Calculated properties

RuO4 on Mo(110) precovered with 0.5 ML O in threefold hollow sites, (2×1) cell (coverage 0.89 per nm², intact) was studied in RPA@PBEsol//r2SCAN+rVV10 (remark: not checked against measurements; partly dissociated, with a bond stretched by over 18%; at best metastable, as a reacted form is lower in r2SCAN+rVV10; a bond of the surface opens), where its adsorption energy (negative if bound) equals -6.61 eV.

An O atom (bonded to 1 In, 1 Ga and 1 Zn; 3.74 Å from the defect) at an O vacancy (charge +2; the missing O was bonded to 1 Ga and 2 Zn; nearest metals Zn at 2.0 Å, Ga at 2.1 Å, Zn at 2.3 Å, In at 3.5 Å and Ga at 3.6 Å) in amorphous oxide with a metal composition of In:Ga:Zn = 4:2:3 was studied in DFT (r2SCAN) (remark: such values missed their lab check; a learned potential made the glass; the sign means little, as η is near 1), where its quadrupole coupling C_Q of ¹⁷O equals 4.86 MHz and its field-gradient asymmetry η equals 0.92.

gaseous PH2(SiH3) was studied in PBE0-D3(BJ), where its P-H distance (centre to ligand) equals 1.421 Å, its P-Si distance (centre to ligand) equals 2.255 Å, its intrinsic atomic orbital charge on the central P equals -0.13 e and its Bader charge on the central P equals 0.43 e.

gaseous SbH(NHMe)2 (name: hydridobis(methylamido)antimony) was studied in binary-encounter-Bethe (BEB) theory on Hartree-Fock orbitals with an ωB97M-V threshold (remark: not checked against measurements), where its total electron-impact ionization cross section at 70 eV equals 15.9 Å², its total electron-impact ionization cross section at 100 eV equals 15.2 Å², its total electron-impact ionization cross section at 200 eV equals 11.8 Å², its total electron-impact ionization cross section at 500 eV equals 6.78 Å² and its total electron-impact ionization cross section at 1000 eV equals 4.07 Å².

O vacancy with added H near the amorphous HfO2/amorphous InGaZn4O7 interface (2.7 Å into the amorphous InGaZn4O7 from interface 1) was studied in hybrid DFT (HSE06) (remark: one site in one model; shallow levels aren't counted; the passivant doesn't stay bonded at the defect; includes a wider rearrangement of the stack), where its stable charge across the gap of amorphous InGaZn4O7 equals 3 e.

Ga on B's site in BN (space group F-43m) (neutral, 1e20 defects/cm³, 300 K, relaxation-time approximation) was studied in PBEsol (partly with r2SCAN force constants) + T-matrix and Boltzmann transport (remark: the same calculation in r2SCAN missed its lab check), where its phonon frequency (below which 50% of the heat is carried) equals 11 THz and its phonon mean free path (below which 50% of the heat is carried) equals 84 nm.

Within ωB97M-V//ωB97X-D3(BJ), gaseous Fe(dmbd) (name: (2,3-dimethylbutadiene)iron) is found to have a ground-state spin multiplicity of 5.

one Hf atom on defect-free freestanding single-layer 1T-HfS2 was studied in r2SCAN+rVV10 (remark: this method missed its lab check; may not be converged), where its binding energy (at its deepest site, against the free atom, positive if bound) equals 4.78 eV, its energy relative to the free atom (at the transition state for passing through) equals -2.06 eV, its energy relative to bulk Hf (at its deepest site) equals 1.91 eV and its energy relative to bulk Hf (at the transition state for passing through) equals 4.62 eV.

Tricarbonyl(trimethylenemethane)ruthenium adsorbed on a full inhibitor layer of benzenethiol (bound by PhSH + NH2* → C6H5S* + NH3; 3.4 per nm²), less one molecule per cell, on amorphous Si3N4 with 4.3 NH2 and 4.3 NH per nm² (1.16 nm² cell) was studied in r2SCAN+rVV10 (remark: one patch of a glass that a learned potential made; the slab has a lower form), where its shortest distance from the molecule's C to the surface's H equals 2.43 Å, its height of the precursor's Ru above the undisturbed layer's top heavy atom equals 2.2 Å and its net Bader charge of the adsorbed molecule equals 0.00 e.

dissociation of adsorbed Co(CH2CHCH) into Co* and CH2CHCH* on Co(0001) was studied in rev-vdW-DF2 (remark: the saddle has no imaginary mode on a rigid slab), where its Co-C distance in the transition state (breaking bond) equals 2.44 Å, its net Bader charge on the adsorbate in the transition state equals -0.58 e and its zero-point correction to the forward barrier equals 0.00 eV.

Within ωB97X-D3(BJ), gaseous InF2 (name: indium difluoride) is found to have a harmonic wavenumber (mode 1 of 3 in ascending order) of 132 cm-1, a harmonic wavenumber (mode 2 of 3 in ascending order) of 564 cm-1 and a harmonic wavenumber (mode 3 of 3 in ascending order) of 580 cm-1.

Within ωB97M-V/SMD//B3LYP-D4, the third TS of the aqueous GeH2(OH)-SnH3 + HF reaction (Ge-Sn bond-breaking pathway, cluster model of GeSn) (3 further explicit waters, etchant at 1 mol/L, associative path; at this point: H transfer) is found to have an intrinsic atomic orbital charge on the central Ge of 1.24 e and an intrinsic atomic orbital charge on the leaving Sn of 0.12 e.

Within r2SCAN + one-dimensional multiphonon theory with HSE06 coupling, Se incorporated on the O sublattice in monoclinic hafnium oxide (on the O site with 3 Hf neighbours at a mean 2.08 Å, net spin 1 μB at charge +3 and 0 μB at charge +2) (remark: it has rearranged away from the named sites; one charge is never the lowest (negative U); the host also self-traps holes; other routes probably dominate; the repulsion is overstated; such values missed their lab check badly, and real capture can be far faster) is found to have a direct multiphonon capture cross-section at 300 K (hole capture at charge +2) of 1.4e-23 cm².

Within DFT (LDA), AlN in the flat-layer P6_3/mmc-type hexagonal structure (planarity imposed), with Mg on 12.5% and Mo on 4.17% of cation sites (stress-free, one quasi-random Al40Mg6Mo2N48 cell) (remark: not checked against measurements) is found to have an energy relative to the wurtzite phase of 92.1 meV per formula unit.

The reaction Hf(NMe2)4 → C8H23HfN4* + H* (by C-H scission; Hf(NMe2)4 = tetrakis(dimethylamido)hafnium) at a full inhibitor layer of butanoic acid (bound by nPrCOOH → C4H7O2* + ½ H2; 6.3 per nm²), less one molecule per cell, on Ru (0001), bare (1.57 nm² cell, gas at 10 Pa) was studied in transition-state theory on r2SCAN+rVV10 (remark: not checked against measurements; a product has no bond to the surface, and might desorb; with estimated vibrations), where its log10 of the reverse rate constant in s⁻¹ (250 °C) equals 1.6.

the aqueous conversion of [Cu(NO2)(H2O)3] (roughly tetrahedral, singlet, ligand bound by 1 N) to [Cu(NO2)(H2O)2] (T-shaped, singlet, ligand bound by 1 N) (balanced by liquid water; ligand, in any protonation state: nitrite) was studied in LC-ωPBE-D3(BJ)/SMD//B3LYP-D4 with no outer waters (remark: not checked against measurements), where its standard Gibbs energy change at 25 °C equals -4.3 kJ/mol.

Within ωB97M-V//ωB97X-D3(BJ), loss of NH3⁺ from gaseous ZrCl4(NH3)⁺ to leave neutral ZrCl4 (remark: not checked against measurements) is found to have a dissociation energy at 0 K of 1.05 eV.

a Si dangling bond (backed by two Si and one Ge) with added H near the interface of SiO2 on Si0.75Ge0.25(110) strained to Si (0.9 Å into the Si0.75Ge0.25 from interface 2) was studied in hybrid DFT (HSE06) (remark: one site in one model; shallow levels aren't counted; a lower structure may be missing), where its stable charge across the gap of Si0.75Ge0.25 equals 0.00 e.

the cleavage of the Si–N bond in the silicon nitride model cluster Si(NHSiH3)3-NH2 by aqueous HF2⁻ in the presence of NH4⁺ (3 further explicit waters, etchant at 1 mol/L, its parts already together, associative path) was studied in PBE0-D3(BJ)/SMD//B3LYP-D4 (remark: this method missed its lab check; ωB97M-V's Si-N barriers are far below those from measured etch rates), where its Gibbs energy barrier at 25 °C (largest rise from the reactants or any minimum reached first) equals 42.8 kJ/mol and its log10 of the Eyring rate per bond in s⁻¹ (25 °C, 1 mol/L of preassociated etchant) equals 5.3.

Within LC-ωPBE-D3(BJ)/SMD//B3LYP-D4, the wet-etch step in which aqueous HF2⁻ cleaves the SiC or SiCO model cluster Si(CH2SiH3)2F-CH2SiH3 at the Si-C bond (3 further explicit waters, etchant at 1 mol/L, direct path with no adduct) (remark: this method missed its lab check; the change with temperature is unreliable; B3LYP-D4 and ωB97M-V disagree, so the saddle may be misplaced) is found to have a log10 of the Eyring rate per bond in s⁻¹ (80 °C, 1 mol/L of etchant) of -12.9.

Within harmonic transition-state theory on optB88-vdW//rev-vdW-DF2, the reaction CH3CHCHC* → CH2CHCHC* + H* on Si-terminated Mo3Si(110) (remark: the same calculation in rev-vdW-DF2 missed its lab check on barriers) is found to have a log10 of the forward rate constant in s⁻¹ (200 °C) of 1.0, a log10 of the forward rate constant in s⁻¹ (300 °C) of 3.0, a log10 of the forward rate constant in s⁻¹ (400 °C) of 4.5 and a log10 of the backward rate constant in s⁻¹ (300 °C, per site at unit coverages) of 7.4.

The reaction HfCpCl3 → Hf(C5H5)Cl2* + Cl* (HfCpCl3 = trichloro(cyclopentadienyl)hafnium) at a full inhibitor layer of (dimethylamino)trimethylsilane (bound by SiMe3(NMe2) → SiC5H14N* + ½ H2; 2.0 per nm²), less one molecule per cell, on W (110), bare (1.48 nm² cell, gas at 10 Pa) was studied in transition-state theory on optB88-vdW//r2SCAN+rVV10 (remark: not checked against measurements; an upper limit; with estimated vibrations), where its log10 of the net rate per site in s⁻¹, ignoring competing reactions (150 °C) equals 4.1, its log10 of the net rate per site in s⁻¹, ignoring competing reactions (250 °C) equals 4.1 and its log10 of the net rate per site in s⁻¹, ignoring competing reactions (350 °C) equals 4.1.

Within PBE0-D3(BJ)//ωB97X-D3(BJ), gas-phase SnF2(OH)⁺ production via e⁻ + SnF2(OH)2 → SnF2(OH)⁺ + OH + 2e⁻ (remark: not checked against measurements) is found to have a thermochemical threshold energy at 0 K of 12.93 eV.

gaseous TaCl4(NH2) (name: amidotetrachlorotantalum) was studied in ωB97M-V without VV10//ωB97X-D3(BJ) (remark: not checked against measurements), where its mean static electronic polarizability equals 16.4 Å³.

the aqueous cleavage of the Si-C bond of SiF3-CH3 (a cluster model of a low-k organosilicate) by acid hydrolysis with H3O⁺ (1 further explicit water, etchant at 1 mol/L, associative path) was studied in r2SCAN-D4/SMD//B3LYP-D4 (remark: this method missed its lab check; the change with temperature is unreliable; with so few waters the separated reactants lie too high, so the etchant seems too reactive), where its log10 of the Eyring rate per bond in s⁻¹ (80 °C, 1 mol/L of etchant) equals -16.6 and its log10 of the Eyring rate per bond in s⁻¹ (160 °C, 1 mol/L of etchant) equals -12.6.

dissociative ionization of gaseous Ag(C2H4) to Ag + C2H4⁺ + 2 e⁻ by electron impact was studied in PBE0-D3(BJ)//ωB97X-D3(BJ) (remark: not checked against measurements), where its thermochemical threshold energy at 0 K equals 10.31 eV.

tetragonal PdO (space group P42/mmc) (r2SCAN structure) was studied in DFT (PBEsol) (remark: it has a gap, or nearly one, in some functional, so may be no metal), where its ballistic conductance per area (across the (001) plane) equals 0.124 ×10¹⁵ S/m², its ballistic conductance per area (across the (100) plane) equals 0.176 ×10¹⁵ S/m², its ballistic conductance per area (across the (110) plane) equals 0.182 ×10¹⁵ S/m², its ballistic conductance per area (across the (101) plane) equals 0.168 ×10¹⁵ S/m² and its ballistic conductance per area (across the (111) plane) equals 0.177 ×10¹⁵ S/m².

aqueous [TeOF6]²⁻ (pentagonal bipyramidal, singlet) was studied in ωB97M-V/SMD//B3LYP-D4 with 12 explicit outer waters, where its total intrinsic atomic orbital charge on the outer waters equals -0.38 e.

Within DFT (PBEsol), rutile TiO2 ((110) film strained 50% of the way to the lattice of IrO2, space group Cmm2, the ideal rutile cell's axes a ≤ b) (remark: the same calculation in r2SCAN+rVV10 missed its lab check; the cell is polar, so this may be a frozen ferroelectric's response; r2SCAN+rVV10 missed a lab check of how strain shifts anatase's soft mode; undoped rutile TiO2 comes out much too soft) is found to have a soft-mode frequency along a of 146 cm-1, a soft-mode frequency along b of 146 cm-1, a soft-mode frequency along c of 195 cm-1, a soft-mode share of the ionic permittivity along a of 0.53, a soft-mode share of the ionic permittivity along b of 0.53 and a soft-mode share of the ionic permittivity along c of 0.96.

Nb incorporated on the Cu sublattice in copper dialuminide (CuAl2) (space group I4/mcm) was studied in DFT (r2SCAN) (remark: not checked against measurements), where its formation energy relative to that of Nb's most stable site (extreme Cu-rich limit, where a native defect costs no energy) equals 2.31 eV, its formation energy relative to that of Nb's most stable site (extreme Al-rich limit, where a native defect costs no energy) equals 0.97 eV and its formation energy relative to that of Nb's most stable site (chemical potentials midway between their two extremes) equals 1.64 eV.

Within optB88-vdW//rev-vdW-DF2, the reaction Rh(hfac)* → Rh(CF3C(O)CC(CF3)O)* + H* on Rh(111) (hfac: hexafluoroacetylacetonate) (remark: this method puts whole depositions too far uphill) is found to have a reaction energy (each species adsorbed separately) of 0.07 eV.

Within ωB97M-V//ωB97X-D3(BJ), the gas-phase dissociative electron attachment e⁻ + SiMe2(SiH3) → SiMe(SiH3) + CH3⁻ (remark: not checked against measurements) is found to have a thermochemical threshold energy at 0 K of 2.69 eV.